First-principles data

Q: What does r2SCAN meta-GGA give for the (Hf_{Al} + Ca_{Al}) complex in alpha-Al2O3 (q = -2) (remark: such values missed their lab check)?
A: The initial-state O 1s binding-energy shift from the perfect crystal (one atom 3.1 Å from the defect's centre) is -1.06 eV, the initial-state O 1s binding-energy shift from the perfect crystal (one atom 3.3 Å from the defect's centre, the lower in value of 2 sorts there) is -1.41 eV, the initial-state O 1s binding-energy shift from the perfect crystal (one atom 3.3 Å from the defect's centre, the higher in value of 2 sorts there) is -1.30 eV, the initial-state O 1s binding-energy shift from the perfect crystal (one atom 3.5 Å from the defect's centre) is -1.49 eV and the initial-state O 1s binding-energy shift from the perfect crystal (one atom 3.9 Å from the defect's centre) is -1.28 eV.